| Formula | Case | Functional | Remark | log10 of the ZPE-corrected reverse rate constant in s⁻¹ at 125 °C | log10 of the ZPE-corrected reverse rate constant in s⁻¹ at 400 °C |
|---|---|---|---|---|---|
| oxygen atom at a regular site near the amorphous HfO2/amorphous In3GaZn2O8 interface | 2.1 Å into the amorphous HfO2 from interface 2, total charge +1, reaction: O-H → H on another O, sought towards the channel's middle | HISS + transition-state theory with a kT/h prefactor | one path at one site in one model; not checked against measurements | 7.1 | 9.7 |
| regular silicon-silicon bond near the interface of SiO2 on Si0.75Ge0.25(001) biaxially strained to match silicon | 1.6 Å into the Si0.75Ge0.25 from interface 1, total charge 0, reaction: Si-Si + NH3 → Si-NH2 + H-Si | r²SCAN+rVV10 + transition-state theory with a kT/h prefactor | one path at one site in one model; not checked against measurements | -7.7 | 1.0 |
| threefold-coordinated Si with back bonds to one Ge, one O and one Si near the interface of HfO2/SiO2 on Si-strained Si0.75Ge0.25(001) | 0.6 Å into the Si0.75Ge0.25 from interface 1, the upper (001) face of Si0.75Ge0.25 against SiO2, total charge 0, reaction: Si• + HF → Si-F + H | r²SCAN + transition-state theory with a kT/h prefactor | one path at one site in one model; the released atom ends up bonded, not free; not checked against measurements | -10.5 | -0.7 |
| As dangling bond (backed by two Ga and one As) near the interface of Al2O3 on As-terminated GaAs(001) | 1.6 Å into the GaAs from interface 2, the lower As-terminated (001) face of GaAs against Al2O3, total charge 0, reaction: As• + H2 → As-H + H | HISS + transition-state theory with a kT/h prefactor | one path at one site in one model; the bonds that change differ from those named; the released atom ends up bonded, not free; not checked against measurements | 8.0 | 10.2 |
| V_O near the a-HfO2/a-InGa3Zn2O8 interface | 5.5 Å into the amorphous HfO2 from interface 2, total charge 0, reaction: the O vacancy + H2 → 2 H on its cations | r²SCAN + transition-state theory with a kT/h prefactor | one path at one site in one model; the H2 is bound to the site; may include a change elsewhere in the stack; more than one step, with one saddle converged; a lower spin state wasn't relaxed; not checked against measurements | -15.5 | -3.7 |
| Si2N2O on Si(001) | Si dangling bond (backed by three Si, a centre of the Pb family) near the interface, 0.8 Å into the Si from interface 1, total charge 0, reaction: Si• + HF → Si-F + H | HSE06 + transition-state theory with a kT/h prefactor | one path at one site in one model; the released atom ends up bonded, not free; an end point may not be fully relaxed; not checked against measurements | -9.0 | 0.2 |
| O₂Si-back-bonded Si dangling bond near the SiO2/Si(110) interface | 1.4 Å into the amorphous SiO2 from interface 1, total charge -1, reaction: Si-H + H in a bond of the channel → bare Si + H2 | r²SCAN + transition-state theory with a kT/h prefactor | one path at one site in one model; the bonds that change differ from those named; the products have a lower arrangement; the same calculation in HSE06 missed its lab check | 7.6 | 10.0 |
| V_O near the a-Al2O3/a-InGaZnO4 interface | 2.5 Å into the amorphous InGaZnO4 from interface 2, total charge +2, reaction: H in the O vacancy + H on a nearby anion → the vacancy + H2 | HISS + transition-state theory with a kT/h prefactor | one path at one site in one model; an end point may not be fully relaxed; not checked against measurements | 4.7 | 8.3 |
| V_O near the a-Al2O3/a-InGaZn4O7 interface | 2.6 Å into the amorphous InGaZn4O7 from interface 2, total charge 0, reaction: the O vacancy + H2 → 2 H on its cations | HISS + transition-state theory with a kT/h prefactor | one path at one site in one model; not checked against measurements | -6.0 | 2.0 |
| V_O near the a-SiO2/a-InGaZnO4 interface | 1.2 Å into the amorphous InGaZnO4 from interface 2, total charge +1, reaction: H in the O vacancy → the vacancy + H on a nearby anion | HISS + transition-state theory with a kT/h prefactor | one path at one site in one model; the products have a lower arrangement; not checked against measurements | 3.7 | 7.7 |
| normal Hf-O bond near the interface of a-HfO2 on a-In2O3 | 2.0 Å into the amorphous HfO2 from interface 1, total charge 0, reaction: Hf-O + H2 → Hf-H + H-O | r²SCAN+rVV10 + transition-state theory with a kT/h prefactor | one path at one site in one model; an end point may not be fully relaxed; the path dips below its end; the products have a lower arrangement; not checked against measurements | 8.4 | 10.5 |
| N vacancy near the interface of Si3N4 deposited on the polar faces of Al0.25Ga0.75N | 1.4 Å into the Al0.25Ga0.75N from interface 1, the metal face, (0001), of Al0.25Ga0.75N against Si3N4, total charge +1, reaction: the N vacancy + H2 → 2 H on its cations | HSE06 + transition-state theory with a kT/h prefactor | one path at one site in one model; not checked against measurements | -11.5 | -1.3 |
| V_O near the a-HfO2/a-InGaZnO4 interface | 0.7 Å into the amorphous HfO2 from interface 2, total charge +2, reaction: H in the O vacancy + H on a nearby anion → the vacancy + H2 | HISS + transition-state theory with a kT/h prefactor | one path at one site in one model; not checked against measurements | 8.8 | 10.7 |
| threefold-coordinated Ga atom with one dangling bond and three N neighbours, near the interface between Al2O3 and Al0.25Ga0.75N(0001) | 0.9 Å into the Al0.25Ga0.75N from interface 1, the Ga face, (0001), of Al0.25Ga0.75N against Al2O3, total charge 0, reaction: Ga• + H2O → Ga-OH + H | r²SCAN+rVV10 + transition-state theory with a kT/h prefactor | one path at one site in one model; the released atom ends up bonded, not free; not checked against measurements | 6.6 | 9.4 |
| V_O near the a-Al2O3/a-SiO2 interface | 5.2 Å into the amorphous Al2O3 from interface 1, total charge +1, reaction: H in the O vacancy → the vacancy + H on a nearby anion | r²SCAN + transition-state theory with a kT/h prefactor | one path at one site in one model; the products have a lower arrangement; not checked against measurements | 9.7 | 11.2 |
| Si dangling bond with two C back-bonds and one N back-bond near the nitridated SiO2/4H-SiC(11-20) interface | 0.6 Å into the 4H-SiC from interface 1, total charge 0, reaction: Si-H + H′2 → Si-H′ + HH′ | HSE06 + transition-state theory with a kT/h prefactor | one path at one site in one model; an end point may not be fully relaxed; this method missed its lab check | -9.0 | 0.2 |
| •N≡Ga3 center near the SiO2 interface with polar GaN surfaces | 0.8 Å into the GaN from interface 2, the N face, (000-1), of GaN against SiO2, total charge 0, reaction: N• + H2 → N-H + H | LC-ωPBE + transition-state theory with a kT/h prefactor | one path at one site in one model; not checked against measurements | 1.5 | 6.4 |
| •N=Si2 center near the Si3N4 interface with polar GaN surfaces | 2.7 Å into the amorphous Si3N4 from interface 1, the Ga face, (0001), of GaN against Si3N4, total charge 0, reaction: N-H + H′2 → N-H′ + HH′ | HSE06 + transition-state theory with a kT/h prefactor | one path at one site in one model; the bonds that change differ from those named; an end point may not be fully relaxed; more than one step, with one saddle converged; not checked against measurements | -3.6 | 3.4 |
| normal Ga-O bond near the interface of a-HfO2 on a-InGaZn4O7 | 2.1 Å into the amorphous InGaZn4O7 from interface 1, total charge 0, reaction: Ga-O + H2 → Ga-H + H-O | HISS + transition-state theory with a kT/h prefactor | one path at one site in one model; the products have a lower arrangement; not checked against measurements | 7.8 | 10.1 |
| a Si dangling bond (backed by two Si and one O) near the interface of HfO2/SiO2 on Si(001) | 0.5 Å into the Si from interface 4, the lower (001) face of Si against SiO2, total charge 0, reaction: Si-H + H2S → Si-SH + H2 | HSE06 + transition-state theory with a kT/h prefactor | one path at one site in one model; the products have a lower arrangement; not checked against measurements | -1.0 | 4.9 |
| an O vacancy near the interface of amorphous HfO2 on amorphous SiO2 | 5.4 Å into the amorphous SiO2 from interface 1, total charge 0, reaction: Si-Si + H2 → Si-H + H-Si | HISS + transition-state theory with a kT/h prefactor | one path at one site in one model; the products have a lower arrangement; not checked against measurements | -9.9 | -0.3 |
| regular Hf-O bond near the interface of HfO2 on Si(001) | 1.7 Å into the amorphous HfO2 from interface 1, the upper (001) face of Si against HfO2, total charge 0, reaction: among the atoms of Hf-O + H2, a step that breaks Si-O and H-H and forms Si-H, O-Hf and O-H | HISS + transition-state theory with a kT/h prefactor | one path at one site in one model; a more direct path may be much lower; an end point may not be fully relaxed; more than one step, with one saddle converged; not checked against measurements | -1.3 | 4.7 |
| normal Zn-O bond near the interface of a-Al2O3 on a-In3GaZn2O8 | 0.6 Å into the amorphous In3GaZn2O8 from interface 2, total charge 0, reaction: Zn-O + H2 → Zn-H + H-O | r²SCAN + transition-state theory with a kT/h prefactor | one path at one site in one model; may include a change elsewhere in the stack; not checked against measurements | 0.6 | 5.9 |
| oxygen atom at a regular site near the amorphous Al2O3/amorphous InGa3Zn2O8 interface | 0.8 Å into the amorphous InGa3Zn2O8 from interface 2, total charge +1, reaction: O-H → H on another O, sought towards the channel's middle | HISS + transition-state theory with a kT/h prefactor | one path at one site in one model; an end point may not be fully relaxed; a higher saddle may be missing; not checked against measurements | 6.4 | 9.3 |